Simulation summary

uncovered (100) face of Si0.5Ge0.5, reconstructed into asymmetric dimers with primitive (2×2) periodicity, surface Si atom (bonded to Si and 2 Ge, and to C of the adsorbate; 0.7 Å below the adsorbate-free surface's top heavy atom) beside intact adsorbed CO, surface concentration Γ = 0.82 nm⁻² by r²SCAN+rVV10 (remark: one random arrangement of the alloy) => Si-Si bond distance 2.37 Å, shortest Si–Ge bond length 2.43 Å, longest Si-Ge bond distance 2.53 Å, d(Si–C_ads) 1.84 Å